First-principles data

compound  space group  case  functional  remark  result
interstitial H near the interface of amorphous Al2O3 on β-Ga2O3(-201)  -  0.0 Å into the β-Ga2O3 from interface 2, bonded to 1 O at charge +1, bonded to 1 Ga at charge -1  HSE06  one site in one model; its depth differs with its charge; this method missed its lab check; includes rebonding  mass-weighted distortion ΔQ (+1/-1) 6.3 amu^½ Å
zinc-blende SiGe  F-43m  vacancy of Si next to interstitial F, an ordered alloy, net spin 1 μB at charge 0 and 2 μB at charge -1  DD-r2SCAN  the same atoms are lower as another defect; the spin is unsure  total mass-weighted distortion ΔQ (0/-1) 2.39 amu^½ Å; max. atomic displacement, 0/-1 0.13 Å
alpha-Al2O3  R-3c  Ru on Al's site, net spin 1 μB at charge 0 and 0 μB at charge -1  DD-r2SCAN  -  total mass-weighted distortion ΔQ (0/-1) 1.02 amu^½ Å; max. atomic displacement, 0/-1 0.07 Å
indium gallium zinc oxide  P2/m, #10  mercury on the gallium site, with its cations ordered, net spin 1 μB at charge 0 and 0 μB at charge -1  DD-r2SCAN  -  total mass-weighted distortion ΔQ (0/-1) 2.26 amu^½ Å; max. atomic displacement, 0/-1 0.17 Å
monoclinic HfO2  P21/c  Nb on Hf's site next to a vacancy of O, on the O site with 4 Hf neighbours at a mean 2.20 Å, net spin 1 μB at charge 0 and 2 μB at charge -1  r²SCAN  -  total mass-weighted distortion ΔQ (0/-1) 1.57 amu^½ Å; max. atomic displacement, 0/-1 0.11 Å
V_O defect in the interface region of a-HfO$_2$ on a-In$_3$GaZn$_2$O$_8$  -  5.5 Å into the amorphous In3GaZn2O8 from interface 2, at a site bonded to 1 Ga + 1 In + 1 Zn  HSE06  one site in one model; one charge is only metastable; the glass itself may hold the carrier; a nearby site is lower; a lower state of another sort isn't counted; not converged with the cell's size; a lower structure may be missing; this method missed its lab check; includes rebonding  mass-weighted distortion ΔQ (+2/0) 17.7 amu^½ Å
4H-carborundum  -  antisite silicon on the carbon sublattice, on the quasi-cubic site of C, net spin 1 μB at charge +1 and 0 μB at charge 0  HSE06  -  total mass-weighted distortion ΔQ (+1/0) 0.71 amu^½ Å; max. atomic displacement, +1/0 0.05 Å
hafnium zirconate  Pc, #7  tungsten on the hafnium site, net spin 1 μB at charge +1 and 2 μB at charge 0  HSE06  -  total mass-weighted distortion ΔQ (+1/0) 1.58 amu^½ Å; max. atomic displacement, +1/0 0.11 Å
monoclinic gallia  -  interstitial carbon, net spin 1 μB at charge +1 and 0 μB at charge 0, in a metastable form at charge +1  r²SCAN  one charge is never the lowest (negative U)  total mass-weighted distortion ΔQ (+1/0) 2.22 amu^½ Å; max. atomic displacement, +1/0 0.17 Å
monoclinic ZrO2  P21/c  S on O's site, on the O site with 3 Zr neighbours at a mean 2.09 Å, net spin 0 μB at charge +2 and 1 μB at charge +1  r²SCAN  it has rearranged away from the named sites; one charge is never the lowest (negative U)  total mass-weighted distortion ΔQ (+2/+1) 4.06 amu^½ Å; max. atomic displacement, +2/+1 0.43 Å
β-trisilicon tetranitride  -  gold on the silicon site, net spin 1 μB at charge 0 and 0 μB at charge -1  DD-r2SCAN  the spin is unsure  total mass-weighted distortion ΔQ (0/-1) 1.86 amu^½ Å; max. atomic displacement, 0/-1 0.15 Å
interstitial hydrogen near the interface between Si$_4$O$_5$N$_2$ and Si(001)  -  1.3 Å into the Si from interface 1, bonded to 1 Si at charge +1, bonded to 1 Si at charge -1  HSE06  one site in one model; includes a wider rearrangement of the stack; not converged with the cell's size; its depth differs with its charge; this method missed its lab check; includes rebonding  mass-weighted distortion ΔQ (+1/-1) 7.2 amu^½ Å
quartz (silicon dioxide)  P3$_2$21, #154  silicon vacancy defect, net spin 0 μB at charge 0 and 1 μB at charge -1, in a metastable form at charge -1  HISS  one charge is never the lowest (negative U)  total mass-weighted distortion ΔQ (0/-1) 8.14 amu^½ Å; max. atomic displacement, 0/-1 1.32 Å
wurtzite GaN  P63mc  Re on Ga's site, net spin 0 μB at charge +4 and 1 μB at charge +3  r²SCAN  an unsure charge correction; one charge would lose its carrier to a band  total mass-weighted distortion ΔQ (+4/+3) 1.31 amu^½ Å; max. atomic displacement, +4/+3 0.06 Å
zinc-blende GaAs  F-43m  Ti on Ga's site, net spin 1 μB at charge 0 and 2 μB at charge -1  r²SCAN  one charge would lose its carrier to a band  total mass-weighted distortion ΔQ (0/-1) 1.16 amu^½ Å; max. atomic displacement, 0/-1 0.03 Å
c-elemental silicon  -  carbon–vacancy pair ($\mathrm{Vac_{Si}}$–$\mathrm{C_{Si}}$), net spin 1 μB at charge +1 and 0 μB at charge 0  HSE06  the spin is unsure; may be a broken-symmetry spin state  total mass-weighted distortion ΔQ (+1/0) 3.82 amu^½ Å; max. atomic displacement, +1/0 0.38 Å
O vacancy near the SiO$_2$/Si$_{0.75}$Ge$_{0.25}$(001) interface, Si$_{0.75}$Ge$_{0.25}$ coherently strained to Si  -  2.1 Å into the amorphous SiO2 from interface 2, at a site bonded to 2 Si  HSE06  one site in one model; one charge is only metastable; this method missed its lab check; includes rebonding  mass-weighted distortion ΔQ (+1/0) 19.6 amu^½ Å
V_O defect in the interface region of a-HfO$_2$ on a-Al$_2$O$_3$  -  3.1 Å into the amorphous Al2O3 from interface 2, at a site bonded to 3 Al  HSE06  one site in one model; the defect moves or rebonds away from this site; not converged with the cell's size; a lower structure may be missing; this method missed its lab check; includes rebonding  mass-weighted distortion ΔQ (+2/0) 12.3 amu^½ Å
diamond-cubic germanium  -  silicon-nitrogen pair ($\mathrm{Si_{Ge}}$–$\mathrm{N_{Ge}}$), net spin 1 μB at charge 0 and 0 μB at charge -1  HSE06  -  total mass-weighted distortion ΔQ (0/-1) 3.72 amu^½ Å; max. atomic displacement, 0/-1 0.31 Å
H interstitial near the amorphous Al$_2$O$_3$/amorphous In$_3$GaZn$_2$O$_8$ interface  -  0.2 Å into the amorphous Al2O3 from interface 2, bonded to 1 O at charge +1, bonded to 1 Ga at charge -1  HSE06  one site in one model; one charge is only metastable; this method missed its lab check; includes rebonding  mass-weighted distortion ΔQ (+1/-1) 13.9 amu^½ Å
interstitial H near the interface of Al2O3 on 4H-SiC(0001)  -  5.2 Å into the 4H-SiC from interface 1, the Si face, (0001), of 4H-SiC against Al2O3, bonded to 1 C + 1 Si at charge +1, bonded to 4 Si at charge -1  HSE06  one site in one model; this method missed its lab check; includes rebonding  mass-weighted distortion ΔQ (+1/-1) 2.9 amu^½ Å
Si vacancy near the interface of SiO2 on 4H-SiC(11-20)  -  2.2 Å into the 4H-SiC from interface 2, at a site bonded to 4 C  HSE06  one site in one model; a metastable level; the defect moves or rebonds away from this site; includes a wider rearrangement of the stack; this method missed its lab check; includes rebonding  mass-weighted distortion ΔQ (0/-1) 7.9 amu^½ Å
wurtzite AlN  P63mc  Be on Al's site next to a vacancy of Al, net spin 0 μB at charge 0 and 1 μB at charge -1  HISS  the spin is unsure; may be a broken-symmetry spin state  total mass-weighted distortion ΔQ (0/-1) 1.30 amu^½ Å; max. atomic displacement, 0/-1 0.14 Å
HfSiO4  I41/amd  vacancy of Si, net spin 2 μB at charge 0 and 1 μB at charge -1  HISS  the same atoms are lower as another defect  total mass-weighted distortion ΔQ (0/-1) 3.28 amu^½ Å; max. atomic displacement, 0/-1 0.33 Å
V_O defect in the interface region of a-Al$_2$O$_3$ on a-SiO$_2$  -  2.1 Å into the amorphous Al2O3 from interface 2, at a site bonded to 3 Al  HSE06  one site in one model; includes a wider rearrangement of the stack; not converged with the cell's size; a lower structure may be missing; this method missed its lab check; includes rebonding  mass-weighted distortion ΔQ (+2/0) 23.0 amu^½ Å